[LAK] rhombohedral PbHfCSn (space group R3m): average DOS within approximately ±0.2 eV of the Fermi level = 0.236 states/eV per atom